First-principles data

We ran HISS+SOC on the (101) surface of RbIF in I4/mmm (8.1 Å film) and found that its electron affinity is 2.2 eV. When corundum-type titanium sesquioxide in R3̄c is calculated with r2SCAN, the bulk modulus is 232 GPa. Experiment gives Ti2O3 (R-3c) a bulk modulus of 207.6 GPa (adiabatic). When the Cr-Rh compound CrRh₃ in Pm3̄m is calculated with OFR2, the density of states within about 0.4 eV of the Fermi level is 1.003 states/eV per atom, the spin polarisation near the Fermi level is 28.59 % and the largest spin moment on one atom is 2.089 μB. When Li3NbO4 in Pmn21 is calculated with PBEsol, the elastic Debye temperature is 420.0 K.